Simulation summary

ordered Hf0.25Zr0.75O2 in I-42m, tetragonal
functional: MN15-L
lowest photon energy hν with α ≥ 10 μm⁻¹: 5.289 eV
power reflection coefficient at 589 nm: 14.49 %
n(589 nm): 2.229
imaginary refractive index (589 nm): 0.000
n(193 nm): 2.957
imaginary refractive index (193 nm): 0.733

monosilane in C2/c, monoclinic
functional: r²SCAN+D3(BJ)
lowest photon energy hν with α ≥ 10 μm⁻¹: 7.223 eV
power reflection coefficient at 589 nm: 5.795 %
n(589 nm): 1.634
imaginary refractive index (589 nm): 0.000
n(193 nm): 2.089
imaginary refractive index (193 nm): 0.000

Be3ZnS3Te in Pm, monoclinic
functional: PBE0
lowest photon energy hν with α ≥ 10 μm⁻¹: 5.146 eV
power reflection coefficient at 589 nm: 16.72 %
n(589 nm): 2.384
imaginary refractive index (589 nm): 0.000
n(193 nm): 3.467
imaginary refractive index (193 nm): 0.978

antifluorite dimagnesium germanide, +2% uniaxial strain parallel to [001]
functional: r2SCAN
lowest photon energy hν with α ≥ 10 μm⁻¹: 2.149 eV
power reflection coefficient at 589 nm: 46.20 %
n(589 nm): 5.222
imaginary refractive index (589 nm): 0.333
n(193 nm): 0.573
imaginary refractive index (193 nm): 2.212
measured: unstrained Mg2Ge (Fm-3m): refractive index 3.73

ordered Li2Sn0.5Si0.5S3 in P1, triclinic, +4.5% uniaxial strain parallel to [100]
functional: HSE06
lowest photon energy hν with α ≥ 10 μm⁻¹: 3.772 eV
power reflection coefficient at 589 nm: 13.50 %
n(589 nm): 2.162
imaginary refractive index (589 nm): 0.000
n(193 nm): 2.596
imaginary refractive index (193 nm): 1.025

LuCuO3 in Pbcm, orthorhombic, [010], [001] shear strain component = +2.25%
functional: HSE06
lowest photon energy hν with α ≥ 10 μm⁻¹: 2.855 eV
power reflection coefficient at 589 nm: 22.23 %
n(589 nm): 2.784
imaginary refractive index (589 nm): 0.000
n(193 nm): 1.549
imaginary refractive index (193 nm): 0.529

CrBO4 in I-4, tetragonal
functional: r2SCAN
lowest photon energy hν with α ≥ 10 μm⁻¹: 2.366 eV
power reflection coefficient at 589 nm: 20.52 %
n(589 nm): 2.655
imaginary refractive index (589 nm): 0.062
n(193 nm): 1.067
imaginary refractive index (193 nm): 1.117

MgHg2Zn3Se6 in Pmm2
functional: PBEsol
lowest photon energy hν with α ≥ 10 μm⁻¹: 2.005 eV
power reflection coefficient at 589 nm: 32.29 %
n(589 nm): 3.485
imaginary refractive index (589 nm): 0.687
n(193 nm): 2.198
imaginary refractive index (193 nm): 1.784

BaZn2As2 in P-3m1, trigonal, -2% (0001) biaxial strain
functional: TPSSh
lowest photon energy hν with α ≥ 10 μm⁻¹: 1.879 eV
power reflection coefficient at 589 nm: 39.40 %
n(589 nm): 4.152
imaginary refractive index (589 nm): 0.930
n(193 nm): 1.387
imaginary refractive index (193 nm): 2.488

GeSe2 in P41212
functional: PBEsol
lowest photon energy hν with α ≥ 10 μm⁻¹: 1.682 eV
power reflection coefficient at 589 nm: 41.64 %
n(589 nm): 3.829
imaginary refractive index (589 nm): 1.710
n(193 nm): 1.833
imaginary refractive index (193 nm): 2.013
measured: GeSe2 (phase not stated): refractive index 2.65 (at 589 nm, least principal value)

InAl4BAs6 in Cm
functional: HSE06
lowest photon energy hν with α ≥ 10 μm⁻¹: 2.862 eV
power reflection coefficient at 589 nm: 28.54 %
n(589 nm): 3.292
imaginary refractive index (589 nm): 0.083
n(193 nm): 1.766
imaginary refractive index (193 nm): 3.006

Co2CrGaO6 in R3, rhombohedral, +1.6% biaxial strain in (0001), no Poisson relaxation
functional: HSE06
lowest photon energy hν with α ≥ 10 μm⁻¹: 2.966 eV
power reflection coefficient at 589 nm: 29.98 %
n(589 nm): 3.420
imaginary refractive index (589 nm): 0.000
n(193 nm): 2.255
imaginary refractive index (193 nm): 1.244

alpha-YSF in P4/nmm
functional: PBEsol
lowest photon energy hν with α ≥ 10 μm⁻¹: 3.619 eV
power reflection coefficient at 589 nm: 21.67 %
n(589 nm): 2.737
imaginary refractive index (589 nm): 0.104
n(193 nm): 1.932
imaginary refractive index (193 nm): 2.379

NaCdF3 in R3c, rhombohedral
functional: HSE06
lowest photon energy hν with α ≥ 10 μm⁻¹: 6.951 eV
power reflection coefficient at 589 nm: 2.501 %
n(589 nm): 1.376
imaginary refractive index (589 nm): 0.000
n(193 nm): 1.575
imaginary refractive index (193 nm): 0.029

chalcopyrite silver aluminum diselenide, +1% uniaxial strain parallel to [001]
functional: HSE06
lowest photon energy hν with α ≥ 10 μm⁻¹: 3.839 eV
power reflection coefficient at 589 nm: 18.50 %
n(589 nm): 2.509
imaginary refractive index (589 nm): 0.001
n(193 nm): 2.414
imaginary refractive index (193 nm): 1.622
measured: unstrained AgAlSe2 (chalcopyrite, I-42d): refractive index 2.47

Bi4Ge3O12 in I4/mmm, +4.5% uniaxial strain along [110], other dimensions held
functional: r²SCAN+D3(BJ)
lowest photon energy hν with α ≥ 10 μm⁻¹: 4.000 eV
power reflection coefficient at 589 nm: 19.03 %
n(589 nm): 2.548
imaginary refractive index (589 nm): 0.000
n(193 nm): 2.507
imaginary refractive index (193 nm): 1.540
measured: Bi4Ge3O12 (I-43d): refractive index 2.15 (undoped)